Simulation summary

europium gadolinium selenide EuGd2Se4 [I-42d, tetragonal] | PBE+U | lattice parameter a 8.944 Å | unit-cell parameter c 8.903 Å